Computed values

Task: estimate the r²SCAN-D4//PBE0-D3(BJ) result for the gas-phase reaction AlH2(NMe2) → AlH2 + NMe2 (remark: not checked against measurements).
Answer: BDE_298 371.0 kJ mol⁻¹

Task: estimate the r²SCAN-D4//ωB97X-D3(BJ) result for the electron-induced fragmentation of gas-phase BeF into F⁺, a neutral beryllium atom and 2 outgoing electrons (remark: not checked against measurements).
Answer: thermodynamic energy threshold E_thr at 0 K 23.63 eV

Q: What does r²SCAN-D4/SMD//B3LYP-D4 with no outer waters and a literature proton hydration energy give for the aqueous equilibrium C3H5N2⁺ ⇌ C3H4N2 + H⁺ (ligand, in any protonation state: pyrazole) (remark: the same calculation in ωB97M-V/SMD missed its lab check; the method's mean absolute error on like measurements is 3.4 log units)?
A: The pKa (25 °C) is 0.6.

Task: estimate the rev-vdW-DF2 result for BH3(ads) on clean Rh(111) (intact molecule, surface coverage 1.01 nm^-2) (remark: the same calculation in r2SCAN+rVV10 missed its lab check; counts from the monomer, though the vapour can be largely dimers).
Answer: electronic adsorption energy ΔE_ads, exothermic negative -2.68 eV

Q: What does harmonic transition-state theory on r²SCAN+rVV10//rev-vdW-DF2 give for CH3C(CH)C(CH2)(CH3)O* → CH3C(C)C(CH2)(CH3)O* + H* on Ru(0001) (remark: the same calculation in rev-vdW-DF2 missed its lab check on barriers)?
A: The decadic logarithm of the forward rate coefficient in s⁻¹ at 200 °C is 13.0, the decadic logarithm of the forward rate coefficient in s⁻¹ at 300 °C is 13.1, the decadic logarithm of the forward rate coefficient in s⁻¹ at 400 °C is 13.1 and the log10 of the reverse rate constant in s⁻¹ at 300 °C, per site at unit coverages is 7.2.

Q: What does PBEsol give for hexagonal PtYAs (P63/mmc) (relaxed using the r2SCAN functional)?
A: The average Fermi velocity is 5.58 ×10⁵ m/s.

Q: What does r²SCAN+rVV10//rev-vdW-DF2 give for an adlayer of atomic P on Ni-terminated δ-Ni2Si(100) (axes b < a < c) (1.05 nm² cell) (remark: not checked against measurements)?
A: The mean reaction energy per adsorbate for forming the adlayer from PH3(g) and H2(g), at 15.3 nm⁻² is -0.57 eV.

Task: estimate the RPBE on rescaled PBEsol geometries result for an isolated [110] nanowire with a diameter of 0.93 nm, made of cubic cobalt aluminide (Pm-3m) (24 atoms per unit cell, composition Al12Co12, T = 300 K, transport along the wire axis) (remark: not checked against measurements).
Answer: ballistic Landauer conductance 5.37 G₀, area-normalized ballistic conductance 0.595 ×10¹⁵ S/m², ballistic conductance per unit area normalised by its bulk value 1.42, σ/σ_bulk (same constant τ) 1.22 and majority-spin ballistic conductance fraction G_maj/(G_maj + G_min) 55 %